{"formula": "W in Au at 650 K", "xc": "r2SCAN meta-GGA", "grain boundary segregation free energy [eV]": -0.117, "segregation energy at the most favorable site [eV]": -0.185, "volume increase per atom of solute in solid solution [Å³]": -1.040}
{"formula": "Fm-3m Co2FeAl(100) on a Fd-3m ZnGa2O4(100) substrate", "xc": "r²SCAN+rVV10 with HSE06 band edges", "remark": "this method failed a lab check: a barrier's change between two metals on one substrate", "n-type Schottky barrier [eV]": 1.14, "p-type Schottky barrier [eV]": 3.28}
{"formula": "interface between VP and GaN(10-10)", "xc": "r²SCAN with HSE06 band edges", "remark": "this method failed its lab check", "n-type Schottky barrier [eV]": 0.82, "p-type Schottky barrier [eV]": 2.33}
{"formula": "film of P63/mmc WS2(0001) on R-3 MgPSe3(0001)", "xc": "r²SCAN+rVV10 with HSE06 band edges", "valence band offset (film relative to the substrate) [eV]": 1.14, "conduction band offset (film relative to the substrate) [eV]": -0.36}
{"formula": "F-43m NiMnSb(100) on F-43m BP(110)", "xc": "r²SCAN+rVV10 with HSE06 band edges", "remark": "this method failed a lab check: a barrier's change between two metals on one substrate", "n-type Schottky barrier [eV]": 1.40, "p-type Schottky barrier [eV]": 0.55}
{"formula": "film of Fm-3m CaTe(100) on P42/nmc HfO2(001)", "xc": "r²SCAN+rVV10 with HSE06 band edges", "valence band offset (film relative to the substrate) [eV]": 3.97, "conduction band offset (film relative to the substrate) [eV]": -0.31}
{"formula": "film of C2/c Ta2O5(100) on C2/c SnNb2O6(100)", "xc": "r²SCAN+rVV10 with HSE06 band edges", "valence band offset (film relative to the substrate) [eV]": -2.83, "conduction band offset (film relative to the substrate) [eV]": -0.63}
{"formula": "Zr_Ni substitutional defect at the interface between NiSi(100) and Si(111)", "case": "areal density 0.65 × 10¹⁴ cm⁻²", "xc": "r2SCAN meta-GGA", "remark": "another sort of site lies lower; an idealized interface; this method failed its lab check", "electron barrier change due to interface doping, Φ_Bn(doped) − Φ_Bn(clean) [eV]": 0.03}
{"formula": "Pt(111) on V2O5(001) (shcherbinaite structure)", "xc": "r²SCAN+rVV10 with HSE06 band edges", "n-type Schottky barrier [eV]": 0.51}
{"formula": "interface of Y0.5Bi0.5Al0.5Lu0.5O3 with Sr0.5Ca0.5SnO3 (substrate: SrTiO3(001))", "xc": "a dielectric-dependent hybrid with spin–orbit coupling", "valence band offset (first layer relative to the second layer) [eV]": 1.968, "calculated bandgap of the first layer [eV]": 4.029, "calculated bandgap of the second layer [eV]": 4.999}
{"formula": "crystalline Os on amorphous Al2O3 with 7 O/nm² between them", "xc": "r²SCAN with HSE06 band edges", "remark": "a learned potential made the glass; doubtful", "p-type Schottky barrier [eV]": 2.465}
{"formula": "interface of SiGe (71.875% Ge) with Si (substrate: Si0.25Ge0.75(110))", "xc": "HSE06 with spin–orbit coupling", "conduction band offset (second layer relative to the first layer) [eV]": -0.445, "valence band offset (first layer relative to the second layer) [eV]": 0.406, "calculated bandgap of the first layer [eV]": 0.948, "calculated bandgap of the second layer [eV]": 0.909}